r2SCAN+rVV10 gives an isolated Cs atom on suspended single-layer h-BN with a V_B defect whose 3 nearest-neighbour atoms are replaced by O (at its landing site) a Cs Bader charge of 0.27 e, a Hirshfeld atomic spin moment, Cs of 0.65 μB, a total spin magnetic moment of 1 μB and a nearest-neighbor Cs–O distance of 3.18 Å.
HSE06-D3//r2SCAN+rVV10 predicts that C2H4 on H-terminated Si0.5Ge0.5(100)-(2×1), with one H per dimer atom (coverage 0.82 per nm², reacted: C2H5 (with H from the surface, on Si)) (remark: not checked against measurements; one random arrangement of the alloy; other products may be lower) has an energy of reactive adsorption from the gas phase, negative for exothermic adsorption of -1.75 eV.
B2GP-PLYP-D3(BJ)//ωB97X-D3(BJ) gives the gas-phase dissociation SbH(NHMe)2 → SbH(NHMe) + NHMe (remark: not checked against measurements) a bond cleavage energy at 0 K of 2.44 eV.
r2SCAN + Landauer transport gives Mn at the Σ5 (310)[001] symmetric tilt grain boundary in fcc Cu (substituting for Cu, 2.47 solute atoms per nm²) (remark: this method missed its lab check on pure metals' clean boundaries; the functionals differ widely on the added resistance; what a magnetic solute adds depends strongly on the functional; may not be converged) a spin-up channel area-specific resistance of 0.294 fΩ m² and a specific resistance for spin-down electrons of 0.431 fΩ m².
optB88-vdW//rev-vdW-DF2 predicts that an overlayer of CH3O on Si-terminated C54-phase TiSi2(111) (cell cross-section 1.36 nm^2) (remark: not checked against measurements) has an integral formation energy per adsorbate at 0.7 nm⁻² coverage, vs. CH4(g), H2O(g) and H2(g) of 0.04 eV.
HSE06 on r2SCAN geometries predicts that an In atom (with a share of the trapped electrons; neighbours O at 2.22, 2.26, 2.30, 2.34 and 2.35 Å; nearest metal Zn at 2.60 Å; 2.82 Å from the defect) at interstitial H (charge -1; as a hydroxyl; nearest metals Zn at 2.5 Å, In at 2.8 Å, In at 2.8 Å, Ga at 3.0 Å and Ga at 3.1 Å) in amorphous In-Ga-Zn oxide (In:Ga:Zn = 4:1:1) (remark: such values missed their lab check, which had only other elements; a learned potential made the glass; it may ionize in a larger cell; metals trap two of the electrons, and in HSE06 such forms are almost never as stable as charge +1) has a C_Q(¹¹⁵In) of -294 MHz and a η (EFG) of 0.70.
rev-vdW-DF2 gives the bond scission of adsorbed SiCl(CH3)3 that gives Si(CH3)3* and Cl* on ruthenium (0001) a transition-state Si–Cl bond length for the bond being broken of 2.42 Å, a magnitude of the imaginary frequency at the transition state in the rigid-slab approximation of 128 cm⁻¹, a transition-state net Bader charge of the adsorbate of -0.02 e and a ΔZPE‡ (forward) of -0.01 eV.
HSE06 on r2SCAN geometries gives a Zn atom (bonded to 4 O; to 5 O without the defect; 2.38 Å from the defect) at an O vacancy holding one H (charge -1; as H on metal; the missing O was bonded to 2 In and 1 Zn; nearest metals In at 2.0 Å, In at 2.1 Å, Zn at 2.4 Å, Ga at 2.8 Å and Ga at 2.9 Å) in amorphous InGaZnO4 (remark: such values missed their lab check; a learned potential made the glass; metals trap two of the electrons, and in HSE06 such forms are almost never as stable as charge +1) a ⁶⁷Zn quadrupole coupling constant (C_Q) of 37.1 MHz.
RPBE//r2SCAN+rVV10 gives H adsorbed on clean W(110), coverage 7.1 nm⁻² (0.85 nm^2 surface supercell) (remark: r2SCAN+rVV10 missed its lab check on level shifts) an electron work function of 4.48 eV and a modification-induced work function change, ΔΦ of -0.16 eV.
LAK + Boltzmann transport with a constant mean free path predicts that δ-Pd2Al3 (geometry optimized at the r²SCAN level) (remark: the same calculation in r2SCAN missed its lab check) has an effective carrier density derived from the magnitude of the averaged Hall coefficient at 295 K of 2.43 ×10²² cm⁻³ and a Hall mobility μH at 295 K per nanometer of mean free path of 1.73 cm²/Vs.
PBEsol + Boltzmann transport predicts that CrB-type nickel monoboride (remark: the same calculation in r2SCAN missed its lab check) has an electron-phonon resistivity at 673 K along [100] of 33.3 μΩ·cm, a phonon-limited electrical resistivity along b at 673 K of 26.4 μΩ·cm, a phonon-limited electrical resistivity along c at 673 K of 22.1 μΩ·cm and a phonon-limited electrical resistivity at 673 K, averaged over directions of 26.5 μΩ·cm.
HSE06 (partly with r2SCAN force constants) + T-matrix and Boltzmann transport gives interstitial Fe in bixbyite In2O3 (space group Ia-3) (charge +3, 5 unpaired electrons, no free-carrier scattering, 1e20 defects/cm³) (remark: the same calculation in r2SCAN missed its lab check on dopants that give free carriers; the defect's scattering is probably a little low; leaves out scattering by the defect's spin or reorientation) an average rate of phonon scattering by defects at 0.5 THz of 0.52 ns⁻¹, an average rate of phonon scattering by defects at 1 THz of 23 ns⁻¹, an average rate of phonon scattering by defects at 1.5 THz of 300 ns⁻¹, an average rate of phonon scattering by defects at 2 THz of 100 ns⁻¹, an average rate of phonon scattering by defects at 3 THz of 180 ns⁻¹ and an average rate of phonon scattering by defects at 4 THz of 160 ns⁻¹.
dielectric-dependent r2SCAN hybrid on r2SCAN geometries gives Li on an interstitial site at the Shockley partial with a 30° angle between Burgers vector and dislocation line in Ge (germanium) (space group Fd-3m) (Burgers vector 1/6⟨112⟩, line along ⟨110⟩, glide plane (111), core structure: glide set, with its core atoms paired along the line, one defect per 16.1 Å of line) (remark: the same calculation in r2SCAN missed its lab check in Si; an electronic state is unsure) a defect–dislocation binding energy for q = +1, positive for attraction of 0.37 eV.
r2SCAN predicts that the Al vacancy on the Al/Rh-terminated (211) surface of CsCl-type RhAl (ideal bulk-truncated surface) (remark: not checked against measurements; this ideal face wouldn't be stable in equilibrium) has an attempt frequency ν0 (Vineyard) across [01-1] of 90 THz and a TS imaginary frequency, magnitude, across [01-1] of 3.6 THz.
transition-state theory on ωB97M-V//r2SCAN+rVV10 gives the reaction C5H7O2* + H2O → Hacac + OH* at a full inhibitor layer of acetylacetone (enol) (bound by Hacac + OH* → C5H7O2* + H2O; 3.0 per nm²) on hydroxylated m-ZrO2(-111), bridging OH coverage 4.5 nm⁻² (1.33 nm² supercell, gas pressure 10 Pa) (remark: r2SCAN+rVV10 missed its lab check on layers' densities and losses; an upper limit; the loss may only thin the layer) a lg(r_net / s⁻¹) per site, competing pathways excluded, T = 150 °C of -9.5, a lg(r_net / s⁻¹) per site, competing pathways excluded, T = 250 °C of -7.7, a lg(r_net / s⁻¹) per site, competing pathways excluded, T = 350 °C of -6.4 and a lg(r_net / s⁻¹) per site, competing pathways excluded, T = 450 °C of -5.4.
DD-PBE0 on HSE06 geometries predicts that a germanium-on-hafnium substitution (Ge_Hf) in zircon-type hafnium silicate (charge -1, spin 1/2, about C2v symmetry, nucleus: O with 1 Si at 1.62 Å, 1 Ge at 2.17 Å and 1 Hf at 2.18 Å, 2.17 Å from the atom with the most spin, mean of 2 alike) (remark: this charge is never the stable one) has an isotropic hyperfine parameter a for ¹⁷O of -95.6 MHz, an axial component of the ¹⁷O hyperfine tensor, (A∥ − A_iso)/2 of -12.5 MHz, a ¹⁷O NQCC of 3.53 MHz and a net spin within the atom's Voronoi cell of 0.081 electrons.
CCSD(T)//PBE0-D3(BJ) predicts that the gas-phase reaction NbF5(AsH3) → NbF5 + AsH3 (remark: not checked against measurements) has a bond dissociation energy at 298 K (as an enthalpy) of 38.7 kJ/mol.
HSE06 predicts that Ni on B's site in h-BN (space group P63/mmc) (remark: less sure for a partly filled d or f shell; a charge may not be stable; the host's gap may be too narrow; this method missed its lab check) has an ε(2-/-) − Ev of 5.46 eV and an Ec − ε(2-/-) of 0.05 eV.
detailed balance with unit sticking on RPBE//rev-vdW-DF2 predicts that Al(CH3)F2 adsorbed on the (100) facet of RuAl with Al as the terminating layer (remark: the same calculation in rev-vdW-DF2 missed its lab check on binding energies) has a log₁₀ of the desorption rate coefficient in s⁻¹ at 200 °C of 0.1, a log₁₀ of the desorption rate coefficient in s⁻¹ at 300 °C of 3.2 and a log₁₀ of the desorption rate coefficient in s⁻¹ at 400 °C of 5.3.
r2SCAN+rVV10 predicts that an m-HfO2 (010) slab in vacuum (P21/c, 6 cation layers) (adsorbate density 4 H2O/26 Å² on each face) (remark: this method missed its lab check) has a surface energy (mean of both faces, relative to the crystal and free H2O at 0 K) of -1.1 J m⁻² and an E_ads per H2O on the clean slab (negative if exothermic) of -1.186 eV.
r2SCAN + T-matrix and Boltzmann transport predicts that a potassium-on-carbon substitution (K_C) in 3C-silicon carbide (space group F-43m) (charge state +3, free-carrier scattering neglected, defect concentration 1 × 10²⁰ cm⁻³) (remark: this method missed its lab check on dopants that give free carriers; the defect's scattering is probably a little low; may not be converged in the phonon mesh) has a phonon thermal conductivity at 200 K of 275 W/(m·K), a phonon thermal conductivity at 400 K of 167 W/(m·K) and a phonon thermal conductivity at 600 K of 122 W/(m·K).
r2SCAN gives a defect pair of a phosphorus-on-nitrogen substitution and an interstitial hydrogen atom (P_N–H_i) in wurtzite gallium nitride (space group P6_3mc) (charge +1, Cs symmetry, local vibrational mode: the 2nd highest of 6 found about its light atoms, a bend or wag of H across its bond to N) (remark: the structure may be metastable in r2SCAN) a harmonic vibrational wavenumber of 1103 cm⁻¹, a wavenumber ν̃ in the harmonic approximation for ²H on the defect's H site of 810 cm⁻¹ and a harmonic frequency ω with nitrogen-15 substituted for one nitrogen-14 atom at a distance of 1.02 Å from the defect's hydrogen of 1102 cm⁻¹.
HSE06 on r2SCAN+rVV10 geometries gives rock-salt AlN doped with 6.25 at.% B (cation basis) (no applied stress, one SQS realization with cell contents Al45B3N48) (remark: this method missed its lab check) a computed energy gap (counting any defect levels) of 4.7 eV.
LAK on r2SCAN geometries gives a Zn atom (neighbours O at 1.89, 1.90, 1.97 and 2.08 Å; nearest metal Ga at 2.80 Å; 2.67 Å from the defect) at interstitial H (charge 0; as H on metal; nearest metals Zn at 1.9 Å, Zn at 2.5 Å, Ga at 2.5 Å, Zn at 2.7 Å and Ga at 3.0 Å) in amorphous In-Ga-Zn-O (In:Ga:Zn = 1:3:2) (remark: a learned potential made the glass; the structure isn't a minimum in HSE06; this form is never the stable one in HSE06) a spin-up minus spin-down s-electron count in the atomic PAW sphere of -0.002 electrons, an α minus β p-electron population in the atom's PAW sphere of -0.002 electrons and a d spin density integrated over the atom's PAW sphere of 0.004 electrons.